Calculated properties

PBEsol on r²SCAN geometries gives Fe on Si's site in TiSi (space group Pnma) (rich limits set by the pure elements or spontaneous vacancies, ignoring other compounds) (remark: not checked against measurements) a Fe impurity formation energy in the Ti-rich limit, referenced to bulk Fe of -0.04 eV and a Fe impurity formation energy in the Si-rich limit, referenced to bulk Fe of 1.67 eV.
RPBE on r²SCAN geometries gives Ga on N's site in Ta4N5 (space group I4/m) (the lowest of the inequivalent sites, rich limits set by the pure elements or spontaneous vacancies, ignoring other compounds) (remark: not checked against measurements) a Ga impurity formation energy in the Ta-rich limit, referenced to bulk Ga of 2.75 eV and a Ga impurity formation energy in the N-rich limit, referenced to bulk Ga of 4.16 eV.
RPBE on r²SCAN geometries predicts that a substitutional Mn dopant in Hf (space group P6_3/mmc) (remark: not checked against measurements) has a Mn defect formation energy (reference: elemental bulk Mn) of 0.50 eV.
RPBE on r²SCAN geometries gives Sb on Sc's site in Al3Sc (space group Pm-3m) (rich limits set by the pure elements or spontaneous vacancies, ignoring other compounds) (remark: not checked against measurements) a Sb impurity formation energy in the Al-rich limit, referenced to bulk Sb of 2.12 eV and a Sb impurity formation energy in the Sc-rich limit, referenced to bulk Sb of 3.87 eV.
r²SCAN+rVV10 gives one Ne atom in SnO2 in non-crystalline form (at one cell's lowest site, centred 2.7 Å from the nearest atom of the undisturbed glass, closest contact Ne to O 2.73 Å) (remark: not checked against measurements; a learned potential made the glass) an E_sol (vs. free gas, < 0 if bound) of -0.14 eV and a ZPE term in the dissolution energy of 0.02 eV.
RPBE on r²SCAN geometries predicts that Ag on Mo's site in Mo3Si (space group Pm-3n) (rich limits set by the pure elements or spontaneous vacancies, ignoring other compounds) (remark: not checked against measurements) has an Ag impurity formation energy in the Mo-rich limit, referenced to bulk Ag of 3.01 eV and an Ag impurity formation energy in the Si-rich limit, referenced to bulk Ag of 2.60 eV.
RPBE on rescaled r²SCAN geometries gives the Br–vacancy complex in Cu (space group Fm-3m) (Br next to 12 Cu, including the vacancy's formation, Br taken from Br2 gas) (remark: not checked against measurements) a solution energy without ZPE correction of 2.21 eV and an impurity solution energy after r2SCAN zero-point correction of 2.22 eV.
r²SCAN on r²SCAN+rVV10 geometries gives one Cl2 molecule in SiO2 (amorphous, ordinary density, from bond switching) (at one cell's lowest site, centred 3.1 Å from the nearest atom of the undisturbed glass, closest contact Cl to O 3.15 Å) (remark: not checked against measurements; the glass is a bond-switching model) an E_sol (vs. free gas, < 0 if bound) of -0.08 eV.
RPBE on r²SCAN geometries gives Al incorporated on the C sublattice in C1 Hf1 (space group Fm-3m) (rich limits set by the pure elements or spontaneous vacancies, ignoring other compounds) (remark: not checked against measurements) an Al impurity formation energy in the Hf-rich limit, referenced to bulk Al of 3.71 eV and an Al impurity formation energy in the C-rich limit, referenced to bulk Al of 4.83 eV.
r²SCAN+rVV10 on r²SCAN geometries gives a-SiOₓ with x = 1.5 and one extra Ir atom (charge +1, Fermi level at mid-gap, mean over cells' lowest sites) (remark: not checked against measurements; the glass is a bond-switching model; the glass settled further in some cells) a formation energy in the Ir-rich limit (bulk Ir reference) of 1.84 eV and an insertion energy relative to an isolated Ir atom of -5.74 eV.
PBEsol on r²SCAN geometries predicts that an extra W atom in amorphous GeSe (charge +3, Fermi level at mid-gap, mean over cells' lowest sites) (remark: not checked against measurements; a learned potential made the glass) has a formation energy in the W-rich limit (bulk W reference) of 1.59 eV and an insertion energy relative to an isolated W atom of -7.56 eV.
PBEsol on r²SCAN geometries predicts that one Sn interstitial in carbon-doped oxide (SiCOH) with a methyl-to-Si ratio of 1/3 (charge +1, Fermi level at mid-gap, mean over cells' lowest sites) (remark: not checked against measurements; the glass is a bond-switching model) has a formation energy in the Sn-rich limit (bulk Sn reference) of 2.66 eV and an insertion energy relative to an isolated Sn atom of -0.91 eV.